{"formula": "oxygen interstitial defect in amorphous In-Ga-Zn oxide of metal composition In:Ga:Zn = 5:1:6", "case": "mean across sites, EF at CBM, reservoir ½O₂", "xc": "HISS", "remark": "a learned potential made the glass; not checked against measurements, and a related check on crystals missed", "formation energy in charge state 0 [eV]": 0.70, "formation energy in charge state -2 [eV]": -1.52}
{"formula": "1,2,4-triazole adsorbed on amorphous Si2N2O with 1.7 NH2, 3.4 OH and 3.4 NH per nm²", "case": "coverage 0.85 per nm², intact", "xc": "rev-vdW-DF2//r2SCAN+rVV10", "remark": "not checked against measurements; one small patch, and a learned potential made the glass; the surface is metastable, as it has a lower form", "adsorption energy, defined as E(adsorbate/surface) − E(surface) − E(free adsorbate) [eV]": -0.83}
{"formula": "•Ge≡Ge3 defect near the Al₂O₃/Ge(001) interface", "case": "0.6 Å into the Ge from interface 2, the lower (001) face of Ge against Al2O3, total charge +1, reaction: Ge-H + H on an anion → bare Ge + H2", "xc": "r2SCAN", "remark": "one path at one site in one model; the reactants have a lower arrangement; a lower spin state wasn't relaxed; not checked against measurements", "energy of reaction (final minus initial state) [eV]": 1.89}
{"formula": "CH₂NC* dissociation to CHNC* + H* at the (111) surface of molybdenum", "xc": "rev-vdW-DF2", "r(C···H) of the scissile bond in the transition structure [Å]": 1.51, "magnitude of the TS imaginary frequency with the slab atoms held fixed [cm^-1]": 964, "net charge on the adsorbate at the saddle point (Bader partitioning) [e]": -1.64, "E_ZPE(TS) − E_ZPE(IS) [eV]": -0.14}